DFT results

Calculations on the N–N complex (NO–NO) in monoclinic hafnium oxide in P2_1/c, #14 with HSE06 (remark: another spin is within 0.1 eV) yield a net spin moment (charge +2) of 2 μB.